Simulation summary

compound; symmetry; method; intrinsic resistivity at 300 K [uOhm cm]
IrLiIn2; Fm-3m; r2SCAN meta-GGA; 9.2